Calculated properties

Compound & Space group & Case & Functional & Remark & Result \\
\hline
LiYbS$_2$ & R$\bar{3}$m, rhombohedral & Cl replacing S (ClS), substitution level 1/14 & r²SCAN+rVV10 & - & DOS within ~0.4 eV of E$_F$ 2.938 states/eV per atom \\
Na$_2$ZnSn$_2$S$_6$ & Fdd2, orthorhombic & Sb replacing Sn (SbSn), substitution level 1/8 & DFT (r2SCAN) & doubtful & total spin moment per cell 0.500 Bohr magnetons; largest atomic spin magnetic moment 0.148 Bohr magnetons \\
Ge$_2$Si & P$\bar{3}$m1, trigonal & neutral interstitial Li (Li$_{\mathrm{i}}$), 24 atoms per supercell & DFT-PBEsol & - & theoretical largest energy gap near the Fermi level 0.326 eV; theoretical HOMO-LUMO gap 0.000 eV \\
CaIn$_2$SnTe$_4$ & P2/m, monoclinic & neutral Ca self-interstitial (Ca$_{\mathrm{i}}$), 32-atom supercell, referenced to the pure elements & DFT (r2SCAN) & - & E$_f$ -1.5 eV \\
MoNiB$_2$ (010) & P2$_1$/m, monoclinic & 6.0 Å thin film & DFT (LDA) & - & DOS within ~0.2 eV of E$_F$ 0.490 states/eV per atom \\
Mg6SSe5 & C2/m & (010) surface, 5.7 Å film & DFT-PBEsol & - & electron affinity 4.4 eV \\
TaNb$_2$Se$_6$H$_3$ & Cm, monoclinic & - & PET-MAD-S 1.6+D3(BJ) (machine-learned potential) & - & bulk modulus B$_0$ 50 GPa \\
Mn2FeAl3 & P4/mmm & - & PBEsol+SOC & - & magnetization M 0.7 μB per atom \\